| Formula | Case | Functional | Remark | out-of-plane IR intensity per cell [km/mol] |
|---|---|---|---|---|
| β-Si₃N₄(0001) surface terminated with 6.0 NH₂ and 6.0 NH per nm² | band of the C-O stretch of CO bonded to Ru (the higher in wavenumber of 2 such; one mode per cell) at the reacting site after the step Ru(chd)(CO)3 → Ru(chd)(CO)2* + CO (chd = 1,3-cyclohexadiene), computational cell 1.5 nm² in area | r2SCAN+rVV10 | not checked against measurements; the product may have lower forms | 1.0 |
| Si(100)-(2×1), with one H on each dimer atom | band of the symmetric stretch of H bonded to two B (the lower in wavenumber of 2 such; one mode per cell) at the reacting site after the step Si-H* + B2H6 → Si-B2H5* + H2, 1.2 nm² cell | r2SCAN+rVV10 | not checked against measurements; the product may have lower forms | 0.2 |
| SiO₂ (amorphous, surface OH: 4.1 nm⁻²) | band of the symmetric Si-C stretch of CH3 bonded to Si (mixed with the motion of the slab's own bonds; symmetric Si-O stretch of O bonded to two Si; one mode per cell) at the reacting site after the step O-H* + SiMe3(NMe2) → O-SiMe2(NMe2)* + CH4, computational cell 1.5 nm² in area | DFT (PBEsol) | not checked against measurements; one small patch, and a learned potential made the glass; the product may have lower forms; less sure, as it couples to atoms that were held | 3.9 |
| bare monoclinic HfO2(-111) | band of the C-H stretch of CH3 bonded to N (the lower in wavenumber of 2 such; one mode per cell) at the reacting site after the step SiMe2(NMe2)2 → SiMe2(NMe2)* + NMe2*, 1.3 nm² cell | DFT (PBEsol) | not checked against measurements; the product may have lower forms | 3.2 |